DFT results

Pt$_{2}$CuZn intermetallic (Cmmm) | GGA-PBEsol | formation energy -0.4 eV per atom
Sr$_{4}$BiTe$_{2}$Br (I4/mmm) | GAM | elastic modulus C$_{13}$ 10.93 GPa | elastic modulus C$_{33}$ 42.92 GPa | elastic modulus C$_{44}$ 12.99 GPa | ν$_{H}$ 0.235 | longitudinal wave velocity of the polycrystalline aggregate 3.158 km/s | transverse elastic wave velocity in the polycrystal 1.858 km/s
HgAlSBr (P3m1) | PET-MAD-S 1.6+D3(BJ) (machine-learned potential) (remark: without LO-TO splitting) | highest phonon wavenumber at q = 0 (without LO–TO splitting) 522 cm^-1
CdInGaTe$_{2}$S$_{2}$ (P1) | GGA-PBEsol | transverse elastic wave velocity in the polycrystal 1.824 km/s | Debye temperature from elastic constants 198.9 K